Simulation summary

crystal, space group, theory, 3d-projected local density of states at the Fermi level per eV per nickel atom, 4d-projected local density of states at the Fermi level per eV per rhodium atom, 5s-projected local density of states at the Fermi level per eV per indium atom, 5p-projected local density of states at the Fermi level per eV per indium atom, 5s-projected local density of states at the Fermi level per eV per tin atom, 5p-projected local density of states at the Fermi level per eV per tin atom
In3Ni5RhSn3, Pmm2, DFT-r2SCAN, 0.69, 0.60, 0.027, 0.31, 0.037, 0.29